Computed values

According to DFT-PBEsol, the (10-10) surface of VNbC2 (R-3m) (3.6 Å film) has a vacuum work function of 3.75 eV.

According to DFT-r2SCAN, neutral antisite aluminum on the nickel sublattice in CoNiAl$_{2}$ (P2$_{1}$) (32-atom cell, from the pure elements) has an energy of formation of 0.56 eV.